{"formula": "Ta2Bi2CaO9", "sg": "Cmc21, no. 36", "xc": "HSE06", "theoretical bandgap energy [eV]": 4.27}
{"formula": "Hf7ScO16", "sg": "Fm-3m, no. 225", "xc": "r2SCAN", "compression modulus [GPa]": 258}
{"formula": "Ti4N", "sg": "C2/m", "case": "(31-1) surface", "xc": "r2SCAN", "WF [eV]": 4.02}
{"formula": "Cu2CdSnTe2Se2", "sg": "Fmm2", "xc": "r2SCAN+rVV10", "compression modulus [GPa]": 57}
{"formula": "Ba19In9N9", "sg": "C2/m", "case": "neutral N vacancy, N-rich", "xc": "r2SCAN", "ΔE_f [eV]": 0.46}
{"formula": "Sc5Te6", "sg": "C2/m, no. 12", "xc": "r2SCAN+rVV10", "equilibrium crystal shape (ECS) elongation": 1.01, "equilibrium crystal shape (ECS) flatness": 1.015, "Wulff area fraction of the main facet family [%]": 61, "area-averaged γ of the equilibrium crystal shape (ECS) [J/m2]": 0.53, "formation energy of a 5 nm nanoparticle [eV per atom]": -1.286, "sphericity (Wulff construction)": 0.83}
{"formula": "1:2 ordered perovskite Nb2CaBa3O9", "xc": "HSE06", "theoretical bandgap energy [eV]": 4.30}
{"formula": "KTlC4N4", "sg": "I41/a, no. 88", "xc": "HSE06", "theoretical smallest valence-to-conduction band separation at the same k-point [eV]": 7.24, "theoretical fundamental gap including spin–orbit effects [eV]": 7.10}
{"formula": "MgCu2SiSe2S2", "sg": "C2, no. 5", "xc": "r2SCAN", "shear modulus of elasticity [GPa]": 29, "elastic modulus [GPa]": 77}
{"formula": "olivine-type NiLiAsO4", "xc": "r2SCAN", "largest site-resolved magnetic moment [Bohr magnetons]": 1.66, "magnetisation μ_0M [T]": 0.00, "lowest energy among non-FM spin configurations, referenced to FM [meV per magnetic atom]": -23}
{"formula": "Pt3Zr(SO4)4", "sg": "P1", "xc": "HSE06", "theoretical bandgap energy [eV]": 2.05}
{"formula": "(103) Sn5Pt3Ca2 surface", "sg": "Pnma, no. 62", "xc": "r2SCAN", "WF [eV]": 3.88}
{"formula": "Lu4InN3", "sg": "P63/mmc", "case": "(10-13) surface", "xc": "r2SCAN", "remark": "perhaps lowered by a distortion", "surface energy [J/m2]": 1.67}
{"formula": "Zr9C4O2", "sg": "C2/m", "xc": "r2SCAN", "compression modulus [GPa]": 153}
{"formula": "(112) Fe2TaB2 surface", "sg": "I4/mmm, no. 139", "xc": "r2SCAN", "surface energy [J/m2]": 2.74}
{"formula": "ZnV2O4", "sg": "Fd-3m", "observed": "ordered moment 0.8 μB (for V)", "xc": "r2SCAN", "remark": "the magnetic order is undecided", "largest site-resolved magnetic moment [Bohr magnetons]": 1.44, "magnetisation μ_0M [T]": 0.00}
{"formula": "NbPr2LiO6", "sg": "P21/c, no. 14", "xc": "the study of doping limits (r2SCAN, against HSE06's band edges)", "lowest Fermi level attainable by p-type doping, referenced to the VBM [eV]": 1.68, "n-type doping limit (E_CBM − E_F) [eV]": 0.61}
{"formula": "ZrRu2", "sg": "P63/mmc", "case": "(10-12) surface", "xc": "r2SCAN", "WF [eV]": 3.98}
{"formula": "Zn2Mg3Te5", "sg": "I-4m2, no. 119", "xc": "HSE06 with spin-orbit coupling where it matters, at 300 K", "density of states effective mass of holes calculated with the HSE06 hybrid functional [m_0]": 0.90}
{"formula": "Cd4Te3Se", "sg": "Pmm2, no. 25", "xc": "r2SCAN+rVV10", "ρ [g/cm^3]": 5.74, "E_compound − E_competing phases [meV atom⁻¹]": 8, "crystal binding energy relative to isolated atoms [eV per atom]": 2.50}
{"formula": "(10-11) LaSi2 surface", "sg": "P6/mmm, no. 191", "xc": "r2SCAN", "surface energy [J/m2]": 0.70}
{"formula": "K2Ge2O5", "sg": "C2/c, no. 15", "xc": "HSE06", "theoretical smallest valence-to-conduction band separation at the same k-point [eV]": 5.06, "ρ [g/cm^3]": 3.26, "E_compound − E_competing phases [meV atom⁻¹]": 9}
{"formula": "(001) Bi4Ti3Ca surface", "sg": "Fmmm, no. 69", "xc": "RPBE", "RPBE E_ad(CO) [eV]": -0.304}
{"formula": "PtPdTe3", "sg": "R-3m, no. 166", "xc": "r2SCAN+rVV10", "E_f [eV per atom]": -0.39}